crystal; system; method; remark; As 3d5/2 core-level binding energy (CLBE, from the surface's pre-adsorption vacuum level, aligned to one measured peak) [eV]
clean GaAs(110) surface; "surface As atom (bonded to 2 Ga and As; 1.0 Å above the adsorbate-free surface's top heavy atom) beside reacted SF6 (split into F3S (with no bond to the surface) and 3 × F (on Ga)), 0.74 nm⁻² coverage"; HSE06 ΔSCF on r2SCAN+rVV10 geometries; "its lab check passed, but had no case like this; its calibration, in a metal, may not carry over; other products may be lower"; 46.07